First-principles data

With r2SCAN, we obtain for rhombohedral LuScPtB₃C₃Bi(011̄8) (space group R3) a surface energy per unit area of 1.56 J m⁻².
With r²SCAN+rVV10, we obtain for rhombohedral Na₂Li₂BaBi₂(0001) (space group R3̄m) a surface energy per unit area of 0.32 J m⁻².
Calculations on orthorhombic BaAg₄Cd(010) (space group Cmmm) with PBEsol yield a surface energy per unit area of 0.73 J m⁻².
With PBEsol, we obtain for the (10-10) surface of NiAs-type ScTe (space group P63/mmc) a surface energy per unit area of 0.71 J m⁻².
With r2SCAN, we obtain for the (110) surface of ZnAlP2N5 (space group Cm) (remark: may be polar) a surface energy per unit area of 1.69 J m⁻².
With r²SCAN+U, we obtain for tetragonal K₂ZnV₂O₇(201) (space group P4̄2₁m) a surface energy per unit area of 0.51 J m⁻².
Calculations on the (010) surface of Li14Mg4Cd2ZnSi7Te28 (space group Cm) with r2SCAN yield a surface energy per unit area of 0.42 J m⁻².
With r2SCAN, we obtain for tetragonal Cu₃Ag(001) (space group P4/nmm) a surface energy per unit area of 0.97 J m⁻².
Calculations on monoclinic YOF(011) (space group C2/c) with r2SCAN yield a surface energy per unit area of 0.88 J m⁻².
Calculations on rhombohedral LaNdRhIrO₆(0001) (space group R3) with r2SCAN (remark: may be polar) yield a surface energy per unit area of 1.47 J m⁻².
With r2SCAN, we obtain for rhombohedral BaCeO₃(123̄2) (space group R3̄c) a surface energy per unit area of 0.98 J m⁻².
Calculations on tetragonal AlSb(201) (space group P4₂/mnm) with r²SCAN+rVV10 yield a surface energy per unit area of 0.66 J m⁻².
With r²SCAN+rVV10, we obtain for orthorhombic CsYAgTe₃(010) (space group Cmcm) a surface energy per unit area of 0.31 J m⁻².
Calculations on the (110) surface of Ca3InO (space group Pm-3m) with r2SCAN yield a surface energy per unit area of 0.89 J m⁻².
Calculations on tetragonal Nb₂Ni(101) (space group I4/mcm) (no spin) with r2SCAN yield a surface energy per unit area of 2.64 J m⁻².
With r2SCAN, we obtain for tetragonal MgCdS₂(112) (space group P4̄m2) a surface energy per unit area of 0.57 J m⁻².